First-principles data

CaZrN2 (R-3m) | r2SCAN meta-GGA | bulk modulus: 175 GPa
monoclinic SrMn₄O₈ (C2/m, #12) | r2SCAN meta-GGA | total magnetic moment per atom: 0.0 μB per atom
CeCrN2 (Pnma), (102) surface | DFT (PBEsol) | surface energy: 1.8 J m⁻²
rhombohedral rubidium hexafluoroniobate(V) (R3̄, #148) | r2SCAN meta-GGA | bulk modulus: 17 GPa
rhombohedral BiMgO₃ (R3, #146) | r2SCAN meta-GGA | atomic volume: 13 Å³ per atom
hexagonal FeTa₄S₈ (P6₃/mmc, #194) | r2SCAN meta-GGA | total magnetic moment per atom: 0.3 μB per atom
Ta2N (P-31m) | r²SCAN, at 300 K with vibrations | phonon-corrected volume V at 300 K from the r2SCAN meta-GGA: 13.37 Å³ per atom
orthorhombic TaCo₂B (Pnma, #62) | r2SCAN meta-GGA | atomic volume: 11 Å³ per atom